Relaxed structures from a DFT study of Cu on Zn's site at the threading edge (a-type) dislocation in ZnO (P63mc)

They can include metastable forms and reference structures, such as a clean host or a free molecule. Learned potentials proposed many of the starting structures, and made any amorphous part.

The defect in the dipole's cell (CuO340Zn339, charge -1), relaxed in r2SCAN:
680
Lattice="27.3351 0 0 1.646 28.0585 -0.0001 0 0 10.4225" pbc="T T T"
Zn 6.192 9.228 0.004
Zn 9.105 9.177 0.011
Zn 19.769 11.298 0
Zn 22.874 11.295 0
Zn 7.668 12.104 0.008
Zn 6.097 14.916 0.004
Zn 9.224 14.908 0.005
Zn 4.515 17.715 0.001
Zn 10.79 17.709 0.003
Zn 7.655 17.764 0.005
Zn 6.043 20.554 0
Zn 9.256 20.556 0.001
Zn 21.317 19.911 0.077
O 6.188 9.267 1.945
O 24.363 14.239 1.948
O 19.823 17.029 1.931
O 22.811 17 1.926
O 25.762 17.336 1.943
O 16.868 17.353 1.947
O 18.559 20.191 1.926
O 24.067 20.17 1.922
O 27.068 20.35 1.94
O 15.547 20.364 1.945
O 19.637 0.178 1.971
O 23.021 0.202 1.974
O 16.255 0.256 1.976
O 26.455 0.334 1.978
O 12.83 0.442 1.982
O 2.573 0.516 1.984
O 9.402 0.633 1.991
O 6.005 0.659 1.991
O 17.961 2.924 1.977
O 21.327 2.893 1.976
O 24.711 2.945 1.978
O 14.576 3.037 1.981
O 0.803 3.082 1.982
O 11.146 3.242 1.99
O 4.258 3.29 1.991
O 7.702 3.457 2.006
O 19.666 5.64 1.976
O 22.996 5.643 1.976
O 16.335 5.713 1.978
O 26.348 5.723 1.977
O 2.411 5.891 1.979
O 12.97 5.862 1.981
O 9.53 6.145 1.996
O 5.876 6.199 1.997
O 21.326 8.441 1.971
O 18.146 8.493 1.971
O 24.51 8.492 1.97
O 15.012 8.638 1.97
O 27.651 8.644 1.968
O 11.969 8.849 1.965
O 3.354 8.878 1.96
O 9.125 9.226 1.953
O 19.771 11.304 1.964
O 22.873 11.3 1.963
O 25.945 11.448 1.962
O 16.703 11.454 1.964
O 1.62 11.696 1.961
O 13.691 11.682 1.964
O 4.568 11.999 1.954
O 10.744 11.969 1.957
O 7.668 12.119 1.962
O 21.317 14.123 1.95
O 18.276 14.257 1.951
O 15.284 14.52 1.958
O 27.354 14.518 1.955
O 3.011 14.774 1.958
O 12.294 14.758 1.961
O 6.095 14.921 1.965
O 9.227 14.915 1.967
O 1.435 17.57 1.954
O 13.861 17.568 1.958
O 4.517 17.716 1.964
O 10.79 17.712 1.966
O 7.656 17.763 1.969
O 21.332 19.949 1.973
O 2.858 20.477 1.958
O 6.048 20.546 1.967
O 9.254 20.549 1.969
O 12.434 20.484 1.961
O 17.769 22.924 1.966
O 24.8 22.887 1.964
O 14.347 23.132 1.967
O 28.248 23.092 1.963
O 4.298 23.228 1.972
O 10.989 23.25 1.974
O 7.648 23.281 1.976
O 19.591 25.53 1.962
O 22.974 25.509 1.961
O 26.416 25.648 1.97
O 16.157 25.714 1.973
O 2.533 25.83 1.975
O 12.732 25.905 1.979
O 5.954 25.964 1.981
O 9.342 25.99 1.983
O 21.281 22.701 2.145
Zn 22.774 18.832 2.548
Zn 23.019 21.819 2.506
Zn 19.526 21.875 2.511
Zn 26.549 22.167 2.548
Zn 21.279 24.585 2.533
Zn 19.637 2.045 2.593
Zn 16.247 2.131 2.594
Zn 23.027 2.074 2.594
Zn 26.451 2.211 2.598
Zn 12.82 2.325 2.599
Zn 2.573 2.399 2.602
Zn 9.382 2.526 2.604
Zn 6.014 2.551 2.605
Zn 17.986 4.79 2.601
Zn 21.331 4.76 2.601
Zn 24.687 4.815 2.601
Zn 14.624 4.907 2.601
Zn 0.744 4.953 2.601
Zn 11.202 5.114 2.606
Zn 4.196 5.162 2.608
Zn 7.699 5.361 2.611
Zn 19.721 7.502 2.607
Zn 22.932 7.505 2.607
Zn 16.536 7.567 2.607
Zn 26.126 7.578 2.606
Zn 1.919 7.708 2.605
Zn 13.416 7.688 2.606
Zn 4.928 7.903 2.605
Zn 10.395 7.868 2.608
Zn 18.19 10.348 2.608
Zn 21.321 10.297 2.607
Zn 24.456 10.347 2.607
Zn 15.118 10.493 2.606
Zn 27.536 10.498 2.604
Zn 3.209 10.728 2.597
Zn 12.109 10.702 2.599
Zn 6.149 11.093 2.614
Zn 9.165 11.058 2.618
Zn 22.877 13.149 2.599
Zn 19.754 13.153 2.6
Zn 16.693 13.307 2.598
Zn 25.951 13.3 2.596
Zn 13.701 13.542 2.597
Zn 1.608 13.554 2.595
Zn 4.598 13.84 2.608
Zn 10.711 13.813 2.609
Zn 7.659 13.956 2.617
Zn 21.309 15.96 2.59
Zn 18.241 16.105 2.585
Zn 24.395 16.084 2.583
Zn 15.288 16.382 2.591
Zn 27.349 16.379 2.588
Zn 3.02 16.627 2.601
Zn 12.28 16.612 2.603
Zn 6.099 16.772 2.611
Zn 9.209 16.765 2.611
Zn 19.865 18.868 2.554
Zn 16.999 19.218 2.578
Zn 25.625 19.198 2.574
Zn 1.325 19.431 2.587
Zn 13.962 19.428 2.591
Zn 4.466 19.576 2.598
Zn 7.651 19.623 2.604
Zn 10.831 19.571 2.601
Zn 16.029 22.189 2.555
Zn 2.626 22.334 2.578
Zn 12.65 22.341 2.583
Zn 5.982 22.412 2.593
Zn 9.314 22.414 2.595
Zn 24.71 24.75 2.564
Zn 17.848 24.791 2.566
Zn 14.409 25.003 2.584
Zn 28.175 24.961 2.581
Zn 4.27 25.101 2.592
Zn 11.021 25.121 2.596
Zn 7.653 25.153 2.598
Zn 19.58 27.402 2.577
Zn 22.974 27.378 2.576
Zn 26.406 27.523 2.588
Zn 16.153 27.593 2.589
Zn 2.529 27.708 2.594
Zn 5.964 27.846 2.599
Zn 12.724 27.787 2.596
Zn 9.344 27.87 2.603
Zn 7.643 8.381 2.79
O 21.309 15.936 4.546
O 18.225 16.076 4.546
O 24.408 16.059 4.543
O 19.835 18.816 4.507
O 22.794 18.787 4.5
O 16.992 19.197 4.548
O 25.63 19.18 4.543
O 19.637 2.071 4.582
O 23.031 2.102 4.582
O 16.243 2.156 4.585
O 26.455 2.24 4.585
O 12.816 2.347 4.59
O 2.575 2.424 4.592
O 9.384 2.531 4.6
O 6.011 2.556 4.6
O 17.986 4.807 4.582
O 21.331 4.778 4.581
O 24.687 4.835 4.582
O 14.623 4.924 4.585
O 0.744 4.974 4.584
O 11.197 5.131 4.595
O 4.202 5.182 4.595
O 7.704 5.324 4.614
O 19.721 7.507 4.575
O 22.931 7.511 4.575
O 16.537 7.57 4.574
O 26.123 7.583 4.572
O 1.913 7.711 4.567
O 13.417 7.689 4.57
O 4.91 7.902 4.559
O 10.401 7.868 4.565
O 7.631 8.061 4.624
O 18.185 10.341 4.572
O 21.321 10.292 4.572
O 24.46 10.341 4.57
O 15.109 10.482 4.571
O 27.543 10.489 4.569
O 3.216 10.727 4.564
O 12.099 10.697 4.568
O 6.169 11.044 4.561
O 9.14 11.001 4.567
O 19.749 13.138 4.562
O 22.882 13.135 4.561
O 16.677 13.29 4.563
O 25.965 13.284 4.561
O 1.623 13.542 4.564
O 13.686 13.528 4.567
O 4.615 13.818 4.566
O 10.692 13.787 4.569
O 7.658 13.931 4.571
O 15.278 16.365 4.561
O 27.358 16.363 4.557
O 3.031 16.612 4.567
O 12.268 16.595 4.57
O 6.103 16.758 4.573
O 9.203 16.75 4.575
O 1.33 19.416 4.562
O 13.956 19.413 4.565
O 4.469 19.568 4.572
O 7.651 19.617 4.577
O 10.827 19.562 4.574
O 19.421 21.901 4.579
O 23.139 21.861 4.579
O 15.994 22.192 4.564
O 26.588 22.175 4.56
O 2.639 22.34 4.573
O 12.637 22.344 4.576
O 5.985 22.418 4.58
O 9.31 22.419 4.581
O 21.277 24.635 4.578
O 17.826 24.821 4.569
O 24.731 24.785 4.567
O 14.398 25.024 4.578
O 28.186 24.988 4.575
O 4.274 25.12 4.582
O 11.016 25.137 4.584
O 7.653 25.169 4.586
O 19.573 27.434 4.575
O 22.98 27.412 4.575
O 16.144 27.62 4.583
O 26.415 27.556 4.58
O 2.534 27.737 4.585
O 12.72 27.805 4.589
O 5.964 27.864 4.59
O 9.342 27.885 4.593
Zn 21.281 22.707 5.112
Zn 19.636 0.177 5.193
Zn 23.012 0.209 5.194
Zn 16.262 0.262 5.194
Zn 26.449 0.353 5.198
Zn 2.571 0.538 5.203
Zn 12.834 0.456 5.199
Zn 9.405 0.639 5.205
Zn 6.004 0.668 5.206
Zn 17.962 2.928 5.2
Zn 21.326 2.898 5.2
Zn 14.578 3.046 5.199
Zn 24.708 2.957 5.199
Zn 0.802 3.101 5.2
Zn 4.262 3.312 5.2
Zn 11.146 3.256 5.2
Zn 7.703 3.437 5.205
Zn 19.665 5.639 5.201
Zn 22.996 5.644 5.2
Zn 16.332 5.711 5.196
Zn 26.352 5.726 5.194
Zn 2.43 5.896 5.179
Zn 12.957 5.863 5.184
Zn 5.93 6.247 5.157
Zn 9.493 6.168 5.165
Zn 21.325 8.434 5.209
Zn 18.146 8.483 5.208
Zn 24.508 8.484 5.207
Zn 15.016 8.625 5.207
Zn 27.646 8.633 5.205
Zn 11.979 8.841 5.205
Zn 3.338 8.875 5.202
Zn 6.192 9.228 5.215
Zn 9.105 9.177 5.222
Zn 19.768 11.294 5.212
Zn 22.875 11.291 5.211
Zn 16.698 11.442 5.209
Zn 25.95 11.438 5.208
Zn 1.62 11.689 5.203
Zn 13.69 11.674 5.205
Zn 10.731 11.947 5.208
Zn 4.577 11.982 5.206
Zn 7.668 12.104 5.219
Zn 21.317 14.108 5.207
Zn 18.266 14.243 5.205
Zn 24.373 14.227 5.204
Zn 15.277 14.513 5.198
Zn 27.361 14.513 5.196
Zn 12.284 14.746 5.207
Zn 3.019 14.765 5.206
Zn 6.097 14.916 5.216
Zn 9.223 14.908 5.217
Zn 19.809 17.003 5.195
Zn 22.824 16.98 5.194
Zn 25.76 17.338 5.184
Zn 16.87 17.352 5.187
Zn 1.433 17.567 5.202
Zn 13.862 17.562 5.205
Zn 4.516 17.716 5.212
Zn 10.789 17.71 5.214
Zn 7.655 17.764 5.217
Zn 18.581 20.182 5.175
Zn 24.04 20.158 5.171
Zn 15.562 20.367 5.194
Zn 27.052 20.357 5.191
Zn 2.847 20.485 5.204
Zn 12.443 20.488 5.207
Zn 6.043 20.554 5.211
Zn 9.257 20.556 5.212
Zn 17.782 22.939 5.174
Zn 24.785 22.904 5.172
Zn 14.36 23.147 5.194
Zn 28.235 23.112 5.191
Zn 4.291 23.245 5.202
Zn 7.648 23.296 5.206
Zn 10.996 23.263 5.204
Zn 19.605 25.526 5.182
Zn 22.96 25.505 5.182
Zn 16.168 25.725 5.19
Zn 26.404 25.663 5.189
Zn 2.527 25.852 5.199
Zn 12.739 25.918 5.2
Zn 5.951 25.981 5.204
Zn 9.344 26.004 5.206
Zn 21.324 19.672 5.326
O 22.805 17.029 7.142
O 19.829 17.056 7.145
O 18.563 20.183 7.133
O 24.065 20.158 7.127
O 21.28 22.731 7.123
O 19.637 0.171 7.183
O 23.017 0.198 7.185
O 16.258 0.253 7.187
O 26.454 0.334 7.189
O 12.83 0.442 7.193
O 2.573 0.516 7.195
O 9.402 0.633 7.202
O 6.005 0.659 7.203
O 17.962 2.922 7.189
O 21.326 2.892 7.188
O 24.71 2.944 7.19
O 14.577 3.036 7.193
O 0.802 3.082 7.193
O 11.147 3.242 7.201
O 4.258 3.29 7.202
O 7.703 3.457 7.217
O 19.666 5.64 7.188
O 22.995 5.643 7.188
O 16.336 5.712 7.189
O 26.347 5.723 7.189
O 2.411 5.891 7.191
O 12.971 5.862 7.193
O 9.53 6.145 7.207
O 5.876 6.199 7.208
O 21.326 8.442 7.182
O 18.146 8.494 7.182
O 24.509 8.493 7.181
O 15.013 8.639 7.182
O 27.65 8.645 7.18
O 11.969 8.849 7.176
O 3.354 8.878 7.171
O 9.126 9.226 7.164
O 6.187 9.267 7.156
O 19.772 11.308 7.175
O 22.872 11.304 7.175
O 16.705 11.457 7.177
O 25.943 11.451 7.174
O 1.619 11.695 7.172
O 13.692 11.682 7.175
O 4.568 11.999 7.165
O 10.745 11.969 7.169
O 7.668 12.119 7.173
O 21.317 14.132 7.161
O 24.359 14.248 7.163
O 18.281 14.266 7.165
O 15.285 14.52 7.169
O 27.353 14.518 7.165
O 3.01 14.774 7.17
O 12.295 14.758 7.173
O 6.095 14.921 7.177
O 9.227 14.915 7.178
O 25.76 17.334 7.15
O 16.87 17.351 7.155
O 1.433 17.57 7.167
O 13.863 17.568 7.17
O 4.517 17.716 7.176
O 10.79 17.712 7.178
O 7.656 17.763 7.18
O 21.33 19.984 7.16
O 15.549 20.365 7.158
O 27.067 20.351 7.153
O 2.857 20.477 7.169
O 6.048 20.546 7.179
O 9.254 20.548 7.18
O 12.435 20.484 7.172
O 17.765 22.929 7.163
O 24.803 22.891 7.159
O 14.347 23.133 7.178
O 28.248 23.093 7.174
O 4.298 23.228 7.183
O 10.989 23.25 7.185
O 7.648 23.281 7.187
O 19.587 25.524 7.173
O 22.978 25.502 7.172
O 26.418 25.648 7.179
O 16.155 25.714 7.182
O 2.534 25.83 7.186
O 12.731 25.905 7.19
O 5.954 25.964 7.192
O 9.342 25.99 7.194
Zn 23.056 21.837 7.702
Zn 19.497 21.889 7.712
Zn 19.637 2.04 7.806
Zn 16.248 2.128 7.807
Zn 23.026 2.071 7.807
Zn 26.451 2.211 7.809
Zn 12.821 2.324 7.81
Zn 2.572 2.399 7.813
Zn 9.382 2.526 7.815
Zn 6.014 2.551 7.816
Zn 17.986 4.788 7.812
Zn 21.33 4.758 7.812
Zn 24.686 4.814 7.812
Zn 14.625 4.906 7.813
Zn 0.744 4.953 7.812
Zn 11.203 5.114 7.818
Zn 4.195 5.162 7.819
Zn 7.699 5.361 7.823
Zn 19.722 7.502 7.819
Zn 22.931 7.505 7.818
Zn 16.537 7.567 7.819
Zn 26.125 7.578 7.818
Zn 1.918 7.709 7.816
Zn 13.417 7.689 7.818
Zn 4.928 7.903 7.816
Zn 10.395 7.868 7.819
Zn 18.191 10.349 7.82
Zn 21.321 10.298 7.819
Zn 24.455 10.349 7.818
Zn 15.12 10.494 7.817
Zn 27.534 10.5 7.815
Zn 3.208 10.728 7.808
Zn 12.11 10.702 7.811
Zn 6.149 11.093 7.826
Zn 9.165 11.058 7.829
Zn 19.757 13.157 7.813
Zn 22.875 13.153 7.812
Zn 16.696 13.312 7.81
Zn 25.947 13.305 7.808
Zn 13.703 13.542 7.808
Zn 1.607 13.554 7.806
Zn 4.597 13.84 7.819
Zn 10.712 13.813 7.82
Zn 7.659 13.957 7.829
Zn 21.309 15.969 7.801
Zn 18.25 16.115 7.8
Zn 24.386 16.095 7.798
Zn 15.291 16.382 7.802
Zn 27.346 16.378 7.8
Zn 3.019 16.628 7.812
Zn 12.282 16.612 7.814
Zn 6.098 16.772 7.822
Zn 9.209 16.765 7.823
Zn 19.869 18.889 7.809
Zn 22.769 18.856 7.806
Zn 16.999 19.215 7.785
Zn 25.625 19.195 7.782
Zn 1.324 19.431 7.799
Zn 13.963 19.429 7.802
Zn 4.465 19.577 7.81
Zn 7.651 19.623 7.815
Zn 10.831 19.571 7.812
Zn 16.029 22.19 7.77
Zn 26.55 22.169 7.763
Zn 2.626 22.334 7.789
Zn 12.651 22.341 7.794
Zn 5.982 22.412 7.804
Zn 9.314 22.414 7.806
Zn 21.279 24.589 7.801
Zn 24.716 24.75 7.783
Zn 17.841 24.792 7.785
Zn 14.408 25.004 7.796
Zn 28.176 24.961 7.793
Zn 4.27 25.101 7.803
Zn 11.021 25.121 7.807
Zn 7.653 25.153 7.81
Zn 19.581 27.395 7.801
Zn 22.973 27.371 7.802
Zn 26.406 27.523 7.799
Zn 16.153 27.593 7.8
Zn 2.529 27.708 7.805
Zn 5.964 27.846 7.811
Zn 12.724 27.787 7.807
Zn 9.344 27.87 7.814
Zn 7.643 8.382 8.001
O 22.756 18.833 9.743
O 19.862 18.855 9.747
O 19.356 21.909 9.74
O 23.212 21.873 9.735
O 19.637 2.064 9.794
O 23.03 2.098 9.794
O 16.243 2.153 9.796
O 26.455 2.241 9.796
O 12.815 2.348 9.802
O 2.575 2.424 9.803
O 9.384 2.531 9.811
O 6.011 2.557 9.811
O 17.986 4.805 9.794
O 21.331 4.775 9.793
O 24.687 4.834 9.793
O 14.624 4.924 9.797
O 0.744 4.975 9.796
O 11.198 5.132 9.806
O 4.202 5.183 9.806
O 7.704 5.324 9.825
O 19.721 7.506 9.787
O 22.93 7.511 9.786
O 16.538 7.57 9.785
O 26.122 7.583 9.783
O 1.913 7.712 9.778
O 13.418 7.69 9.782
O 4.91 7.903 9.77
O 10.402 7.868 9.777
O 7.631 8.062 9.835
O 18.186 10.342 9.783
O 21.321 10.293 9.783
O 24.459 10.343 9.782
O 15.111 10.484 9.783
O 27.541 10.492 9.78
O 3.216 10.728 9.775
O 12.1 10.697 9.779
O 6.168 11.044 9.773
O 9.141 11.002 9.778
O 19.751 13.142 9.774
O 22.879 13.139 9.773
O 16.683 13.295 9.775
O 25.958 13.29 9.772
O 1.621 13.542 9.775
O 13.687 13.528 9.778
O 4.614 13.818 9.778
O 10.693 13.787 9.781
O 7.658 13.931 9.783
O 21.308 15.945 9.753
O 18.242 16.091 9.759
O 24.389 16.076 9.756
O 15.281 16.363 9.772
O 27.354 16.362 9.769
O 3.03 16.611 9.779
O 12.27 16.595 9.782
O 6.102 16.758 9.785
O 9.204 16.75 9.786
O 16.986 19.192 9.755
O 25.632 19.175 9.751
O 1.331 19.416 9.773
O 13.954 19.413 9.776
O 4.469 19.567 9.783
O 7.65 19.617 9.788
O 10.826 19.561 9.786
O 15.989 22.194 9.777
O 26.594 22.177 9.772
O 2.641 22.34 9.784
O 12.635 22.344 9.787
O 5.985 22.418 9.791
O 9.31 22.419 9.792
O 21.276 24.612 9.769
O 17.822 24.829 9.783
O 24.736 24.793 9.782
O 14.397 25.025 9.79
O 28.188 24.989 9.787
O 4.274 25.121 9.793
O 11.015 25.137 9.796
O 7.653 25.169 9.797
O 19.571 27.423 9.794
O 22.981 27.4 9.793
O 16.142 27.623 9.793
O 26.417 27.559 9.79
O 2.535 27.738 9.796
O 12.719 27.806 9.8
O 5.964 27.865 9.802
O 9.342 27.886 9.804
Cu 21.288 22.331 10.122
Zn 19.636 0.164 10.401
Zn 23.009 0.201 10.404
Zn 16.266 0.255 10.404
Zn 26.45 0.355 10.409
Zn 2.572 0.539 10.414
Zn 12.833 0.457 10.41
Zn 9.405 0.64 10.416
Zn 6.004 0.668 10.417
Zn 17.963 2.924 10.41
Zn 21.325 2.894 10.41
Zn 14.579 3.045 10.41
Zn 24.706 2.955 10.41
Zn 0.802 3.102 10.411
Zn 4.263 3.312 10.412
Zn 11.145 3.257 10.411
Zn 7.703 3.438 10.416
Zn 19.666 5.638 10.412
Zn 22.995 5.643 10.411
Zn 16.333 5.71 10.407
Zn 26.352 5.726 10.405
Zn 2.429 5.897 10.39
Zn 12.958 5.863 10.395
Zn 5.93 6.247 10.368
Zn 9.493 6.168 10.377
Zn 21.325 8.435 10.419
Zn 18.147 8.485 10.419
Zn 24.507 8.486 10.418
Zn 15.017 8.626 10.417
Zn 27.645 8.635 10.416
Zn 11.98 8.841 10.417
Zn 3.338 8.875 10.414
Zn 16.7 11.446 10.419
Zn 25.947 11.443 10.418
Zn 1.619 11.689 10.414
Zn 13.69 11.673 10.416
Zn 10.732 11.947 10.42
Zn 4.577 11.982 10.417
Zn 21.317 14.121 10.419
Zn 24.366 14.241 10.411
Zn 18.271 14.255 10.412
Zn 15.278 14.512 10.411
Zn 27.359 14.512 10.408
Zn 12.285 14.746 10.418
Zn 3.018 14.765 10.416
Zn 19.827 17.039 10.404
Zn 22.804 17.02 10.401
Zn 16.873 17.349 10.401
Zn 25.756 17.335 10.399
Zn 1.43 17.566 10.412
Zn 13.864 17.561 10.415
Zn 18.565 20.186 10.389
Zn 24.053 20.162 10.387
Zn 15.56 20.368 10.404
Zn 27.051 20.357 10.401
Zn 2.847 20.484 10.415
Zn 12.442 20.488 10.418
Zn 24.794 22.919 10.402
Zn 17.776 22.953 10.402
Zn 14.357 23.148 10.405
Zn 28.238 23.113 10.402
Zn 4.292 23.246 10.413
Zn 7.647 23.296 10.418
Zn 10.995 23.264 10.415
Zn 19.635 25.484 10.381
Zn 22.929 25.461 10.381
Zn 16.167 25.73 10.403
Zn 26.405 25.668 10.402
Zn 2.527 25.853 10.41
Zn 12.738 25.919 10.412
Zn 5.951 25.982 10.416
Zn 9.344 26.004 10.417
